Calculated properties

amorphous N53.5Si46.5 (2.68 g/cc) was studied in r2SCAN+rVV10 (remark: a learned potential made the glass), where its electronic dielectric constant equals 4.73 and its static dielectric constant equals 8.74.
amorphous Si74Y26 oxynitride with 58% N was studied in DFT (r2SCAN) (remark: a learned potential made the glass), where its static dielectric constant equals 10.407.
Within r2SCAN+rVV10, amorphous Ge36In5Se59 (remark: a learned potential made the glass) is found to have a density of 4.628 g/cm³, a Young's modulus of 23.834 GPa, a mean coordination of 2.897, a mean bond length of 2.462 Å and a formation energy of -0.227 eV/atom.
amorphous Si23As11Te8Se58 (at.%) was studied in r2SCAN with HSE06's shift (remark: a learned potential made the glass), where its refractive index at 1550 nm equals 2.287.
amorphous Al0.73Ca0.16B0.11O1.28N0.1 was studied in DFT (r2SCAN) (remark: a learned potential made the glass), where its static dielectric constant equals 8.120.
amorphous In2O3–ZnO–Al2O3 (50 mol% In2O3, 38.7 mol% ZnO, 11.3 mol% Al2O3) was studied in r2SCAN with HSE06's shift (remark: a learned potential made the glass), where its refractive index at 633 nm equals 2.063.
amorphous Si23As17Te60 (at.%) was studied in r2SCAN with HSE06's shift (remark: a learned potential made the glass; this method failed a lab check: Tauc gap, between like materials), where its calculated Tauc gap equals 0.998 eV.
amorphous SiO2–Al2O3 (93 mol% SiO2, 7 mol% Al2O3) was studied in r2SCAN+rVV10 (remark: a learned potential made the glass; the cells have voids; this method failed its lab check; its conductivities tend to be low), where its Allen-Feldman thermal conductivity at 300 K equals 0.934 W/(m K) and its thermal diffusivity at 300 K equals 0.551 mm²/s.
Within r2SCAN+rVV10, amorphous B33H6Si61 (2.066 g/cc) (remark: a learned potential made the glass) is found to have a harmonic heat capacity (500 K) of 1.02 J/(g K) and a harmonic heat capacity (600 K) of 1.07 J/(g K).
amorphous Fe73Cr10B17 (at.%) was studied in DFT (r2SCAN) (remark: a learned potential made the glass), where its density equals 7.260 g/cm³, its mean coordination equals 12.295, its mean bond length equals 2.499 Å and its formation energy equals 0.100 eV/atom.
Within hybrid DFT (HSE06), Co in an interstitial position (Co_i) in amorphous O60Al40 (arithmetic mean over sites) (remark: this method missed its lab check; a learned potential made the glass; only 2 of 6 sites gave a value) is found to have a vertical level above valence band (charge +2 to +3) of -1.16 eV and a vertical level below conduction band (charge +2 to +3) of 6.58 eV.
amorphous Sb34As23Se43 was studied in r2SCAN+rVV10 (remark: a learned potential made the glass), where its density equals 5.226 g/cm³, its Young's modulus equals 22.598 GPa, its mean coordination equals 2.667, its mean bond length equals 2.621 Å and its formation energy equals -0.075 eV/atom.
amorphous Si81La13Al6 oxynitride with 9% N was studied in DFT (r2SCAN) (remark: a learned potential made the glass), where its formation energy equals -2.828 eV/atom.
Within DFT (r2SCAN), amorphous Si0.72Ta0.28O1.89N0.16 (remark: a learned potential made the glass) is found to have a formation energy of -2.734 eV/atom.
amorphous Si75Sr25 oxynitride with 67% N was studied in r2SCAN+rVV10 (remark: a learned potential made the glass; this method failed its lab check; its conductivities tend to be low), where its Allen-Feldman thermal conductivity at 300 K equals 0.806 W/(m K) and its thermal diffusivity at 300 K equals 0.416 mm²/s.
Within r2SCAN+rVV10, amorphous Si90Ge10 oxide (remark: a learned potential made the glass) is found to have an electronic dielectric constant of 2.15 and a static dielectric constant of 3.87.
Within hybrid DFT (HSE06), a S dopant on an O site (S_O) in amorphous O66.67Hf33.33 (arithmetic mean over sites) (remark: this method missed its lab check; a learned potential made the glass) is found to have a vertical level above valence band (charge +1 to +2) of 0.67 eV, a vertical level below conduction band (charge +1 to +2) of 4.96 eV, a vertical level above valence band (charge +1 to 0) of 3.54 eV, a vertical level below conduction band (charge +1 to 0) of 2.09 eV, a vertical level above valence band (charge 0 to +1) of 0.58 eV and a vertical level below conduction band (charge 0 to +1) of 5.06 eV.
amorphous Ag5Sb25Te20Se50 (at.%) was studied in r2SCAN+rVV10 (remark: a learned potential made the glass; this method failed its lab check; its conductivities tend to be low), where its Allen-Feldman thermal conductivity (600 K) equals 0.164 W/(m K).
Within r2SCAN+rVV10, amorphous Zr0.54Hf0.38Ba0.08O1.28N0.43 (remark: a learned potential made the glass; this method failed its lab check; its conductivities tend to be low) is found to have a Allen-Feldman thermal conductivity at 300 K of 0.807 W/(m K) and a thermal diffusivity at 300 K of 0.341 mm²/s.
amorphous Fe59Co18Nb16P7 (at.%) was studied in DFT (r2SCAN) (remark: a learned potential made the glass), where its harmonic heat capacity (500 K) equals 0.399 J/(g K) and its harmonic heat capacity (600 K) equals 0.403 J/(g K).
Within r2SCAN+rVV10, amorphous Hf91La9 oxide (remark: a learned potential made the glass) is found to have a density of 9.17 g/cm³.
amorphous Si86Mg14 oxynitride with 20% N was studied in r2SCAN+rVV10 (remark: a learned potential made the glass; this method failed its lab check; its conductivities tend to be low), where its Allen-Feldman thermal conductivity (600 K) equals 1.26 W/(m K).
amorphous Ge36Sn5Te59 was studied in r2SCAN+rVV10 (remark: a learned potential made the glass; its conductivities tend to be high), where its Cahill-Pohl minimum thermal conductivity at 300 K equals 0.27 W/(m K), its Cahill-Pohl minimum thermal conductivity at high temperature equals 0.28 W/(m K), its longitudinal speed of sound equals 2.42 km/s and its transverse speed of sound equals 1.32 km/s.
Within r2SCAN+rVV10, amorphous H12N11Si77 (2.251 g/cc) (remark: a learned potential made the glass) is found to have a harmonic heat capacity (500 K) of 0.915 J/(g K) and a harmonic heat capacity (600 K) of 0.950 J/(g K).